DFT results

Task: estimate the HSE06@PBE result for tetragonal BaPbSn2O6 (space group No. 123).
Answer: calculated bandgap energy 2.9 eV

Q: What does DFT (PBE) give for a two-dimensional structure of MoO3?
A: The directional harmonic mean hole mass ⟨1/m_h*⟩⁻¹ is 1.252 mₑ.

Task: estimate the PET-OMAD-S (machine-learned potential) result for W2MoSe9 (space group Cmmm) (remark: without LO-TO splitting).
Answer: top zone-centre optical mode 262 cm^-1

Task: estimate the DFT (PBEsol) result for orthorhombic HfMoO5 (space group No. 31) (at 6 gigapascals).
Answer: calculated direct band gap 0.791 eV